Calculated properties

At the GGA-PBEsol level, TaPd<sub>6</sub>Sb [P4/mmm, no. 123] shows a softest optical mode frequency at q = 0 (negative if unstable) of 76.69 cm-1.
At the GGA-PBEsol level, Sr<sub>2</sub>MgO<sub>2</sub>I<sub>2</sub> [C2/m, no. 12] shows a softest optical mode frequency at q = 0 (negative if unstable) of 51.95 cm-1, an average high-frequency dielectric constant of 4.269 and a directionally averaged long-wavelength refractive index of 2.066.
At the GGA-PBEsol level, Ba<sub>2</sub>Ag<sub>4</sub>InSi<sub>3</sub> [P-4m2, no. 115] shows a softest optical mode frequency at q = 0 (negative if unstable) of 53.06 cm-1.
According to EAM (force field), Mo<sub>15</sub>Co [Pm-3m, no. 221] has a softest optical mode frequency at q = 0 (negative if unstable) of 145.4 cm-1.
According to PET-OMAD-S (machine-learned potential), Pb<sub>3</sub>CdS<sub>4</sub> [R-3m, no. 166] has a softest optical mode frequency at q = 0 (negative if unstable) of 39.71 cm-1.
According to rVV10, C<sub>11</sub>H<sub>7</sub>AuIN [P-1, no. 2] has a softest optical mode frequency at q = 0 (negative if unstable) of 22.56 cm-1.
At the PET-OMat-S (machine-learned potential) level, SrCaMgSi<sub>7</sub> [P-4m2, no. 115] shows a softest optical mode frequency at q = 0 (negative if unstable) of -51.61 cm-1.
At the PET-OMat-S (machine-learned potential) level, ZrAgZn<sub>2</sub> [Fm-3m, no. 225] shows a softest optical mode frequency at q = 0 (negative if unstable) of 117.6 cm-1.
According to GGA-PBEsol, Ti<sub>2</sub>Nb<sub>2</sub>MoNi [P4mm, no. 99] has a softest optical mode frequency at q = 0 (negative if unstable) of 75.90 cm-1.
At the SevenNet-l3i5 (machine-learned potential) level, NaRhBr<sub>6</sub> [R-3, no. 148] shows a softest optical mode frequency at q = 0 (negative if unstable) of 29.50 cm-1.
According to r2SCAN+D3(BJ), C4H16Cl4FeN2 [P21/c] (at 1.5 GPa) has a softest optical mode frequency at q = 0 (negative if unstable) of 36.53 cm-1.
At the r²SCAN level, Ca<sub>3</sub>In<sub>2</sub>O<sub>5</sub>Se [P4/mmm, no. 123] shows a softest optical mode frequency at q = 0 (negative if unstable) of -172.0 cm-1.
At the GGA-PBEsol level, Ti<sub>2</sub>Nb<sub>3</sub>Cu<sub>5</sub> [P4/mmm, no. 123] shows a softest optical mode frequency at q = 0 (negative if unstable) of 57.97 cm-1.
According to MACE-MPA-0 (machine-learned potential), CoPtNiGa [P4/nmm, no. 129] has a softest optical mode frequency at q = 0 (negative if unstable) of 69.41 cm-1.
At the LDA+SOC level, UReB3 [P63/mmc] (+3.6% biaxial strain in the (0001) plane) shows a softest optical mode frequency at q = 0 (negative if unstable) of 123.8 cm-1.
At the PET-OMat-S (machine-learned potential) level, TiMoCo<sub>3</sub>Al<sub>3</sub> [P-4m2, no. 115] shows a softest optical mode frequency at q = 0 (negative if unstable) of 105.1 cm-1.
At the PET-MAD-S 1.6+D3(BJ) (machine-learned potential) level, In2TeSe [P63mc] shows a softest optical mode frequency at q = 0 (negative if unstable) of 16.68 cm-1.
At the EAM (force field) level, WAu<sub>5</sub> [Cmmm, no. 65] (remark: doubtful: it relaxed to a cell whose proportions differ from the given one's by over 8%) shows a softest optical mode frequency at q = 0 (negative if unstable) of 67.68 cm-1.
At the PET-MAD-S 1.6 (machine-learned potential) level, Cd<sub>2</sub>Mg<sub>2</sub>Se<sub>3</sub>Te [P3m1, no. 156] shows a softest optical mode frequency at q = 0 (negative if unstable) of 29.60 cm-1.
At the SevenNet-l3i5 (machine-learned potential) level, YTi2As3 [I4/mmm] shows a softest optical mode frequency at q = 0 (negative if unstable) of 33.98 cm-1.
According to PET-OMAD-S+D3(BJ) (machine-learned potential), NaLuTe2 [R-3m] has a softest optical mode frequency at q = 0 (negative if unstable) of 91.15 cm-1.
According to SevenNet-l3i5 (machine-learned potential), Au<sub>3</sub>Sn<sub>4</sub> [R-3m, no. 166] has a softest optical mode frequency at q = 0 (negative if unstable) of 25.71 cm-1.
At the HSE level, TiV<sub>2</sub>Cr [Immm, no. 71] shows a softest optical mode frequency at q = 0 (negative if unstable) of 184.5 cm-1.
At the GGA-PBEsol level, VPd3 [Pm-3m] shows a softest optical mode frequency at q = 0 (negative if unstable) of 143.2 cm-1.
At the r²SCAN level, wurtzite HgTe [P63mc] shows a softest optical mode frequency at q = 0 (negative if unstable) of 17.05 cm-1.
According to LDA, TiPo [P6<sub>3</sub>/mmc, no. 194] has a softest optical mode frequency at q = 0 (negative if unstable) of 96.55 cm-1.
According to PET-OMat-S+D3(BJ) (machine-learned potential), C<sub>8</sub>H<sub>12</sub>O<sub>4</sub> [P-1, no. 2] (under 4 GPa) has a softest optical mode frequency at q = 0 (negative if unstable) of 113.3 cm-1.
According to PET-MAD-S 1.6 (machine-learned potential), SrB<sub>2</sub>S<sub>4</sub> [I4/m, no. 87] has a softest optical mode frequency at q = 0 (negative if unstable) of -80.18 cm-1.
At the GGA-PBEsol level, Li<sub>2</sub>PbO<sub>3</sub> [Cmc2<sub>1</sub>, no. 36] shows a softest optical mode frequency at q = 0 (negative if unstable) of 65.66 cm-1.
At the r2SCAN+D3(BJ) level, CH<sub>4</sub> [I-43m, no. 217] (under 1 GPa) (remark: doubtful: two programs disagree under rVV10) shows a softest optical mode frequency at q = 0 (negative if unstable) of 238.8 cm-1.
According to PET-MAD-S 1.6 (machine-learned potential), Mg2HgSe2Te [Cmc21] has a softest optical mode frequency at q = 0 (negative if unstable) of 30.03 cm-1.
At the SevenNet-l3i5 (machine-learned potential) level, RbKSc<sub>2</sub>As<sub>2</sub>O [I4mm, no. 107] shows a softest optical mode frequency at q = 0 (negative if unstable) of 67.81 cm-1.